According to Boltzmann equation in PET-MAD, on a structure that the potential relaxed and DFT didn't, KSrBiO3 [P-3, #147] (temperature: 300) has a mean LTC at 300 K (phonon Boltzmann equation, machine-learned force field) of 1.18 W/(m K), a phonon thermal conductivity in the direction of highest conductivity at 300 K from Boltzmann transport calculations with an ML potential of 1.30 W/(m K), a phonon thermal conductivity κph in the direction where it is lowest, from the Boltzmann equation with an ML potential at 300 K of 1.12 W/(m K), a ratio of maximum to minimum directional lattice thermal conductivity at 300 K from the Boltzmann transport equation with a machine learning interatomic potential of 1.16, a direction-averaged LTC in the isotopically pure limit at 300 K (MLP-based phonon BTE) of 1.18 W/(m K) and a phonon ⟨Γ/ω⟩ at 300 K (MLIP, BTE) of 7.2 %.
According to r²SCAN+rVV10, Nb3HTe2 [Imm2, #44] has a density of 7.64 g/cm³, a formation energy with respect to competing phases of 106 meV/atom, an atomisation energy per atom of 4.94 eV/atom and a N(EF) of 0.48 per eV per atom.
At the DFT (r2SCAN) level, Tl12V4As2O21 [P-31m, #162] shows an electron effective mass m* of 3.39 m₀.
At the DFT (r2SCAN) level, NaCl-type lanthanum monosulfide shows a ħω_p (r²SCAN) of 5.82 eV, a r2SCAN resistivity of a square wire of width 8 nm at 300 K of 29.2 μΩ·cm, a phonon contribution to the electrical resistivity at 77 K (Ziman formula) of 3.03 μΩ·cm, a temperature coefficient of the phonon-limited resistivity at 300 K in r2SCAN of 0.36 % per K, a τ_Drude (300 K, r2SCAN) of 8.4 fs and a resistivity anisotropy ρ_max/ρ_min (r2SCAN) of 1.
According to phonons alone in r²SCAN, at 300 K, Ca2Pd3 [Immm] has an electronic mean free path ℓ at T = 300 K calculated with r²SCAN of 22.3 nm.
At the hybrid DFT (HSE06) level, chromium sulfur bromide [P42/mmc, #131] shows a calculated minimum direct band gap of 1.35 eV. Experiment gives CrSBr (FeOCl type, Pmmn) a band gap of 1.5 eV (electronic gap, approximate).
According to Boltzmann equation in r²SCAN, NaScGeO4 [Pnma, #62] (temperature: 300) has an isotropic average of the lattice thermal conductivity tensor at 300 K (Boltzmann transport, r2SCAN meta-GGA) of 4.16 W/(m K), a lattice thermal conductivity along the least conductive direction at 300 K (r2SCAN) of 1.25 W/(m K), a κL,max/κL,min (r2SCAN, 300 K) of 4.8, a mean relative phonon linewidth at 300 K (r2SCAN) of 2.1 % and a proportion of κL due to wave-like phonon tunnelling at 300 K (Boltzmann equation, r2SCAN) of 7 %.
According to hybrid DFT (HSE06), Ba2PbTeO6 [R-3, #148] has a magnetization M of 0.00 μB/atom.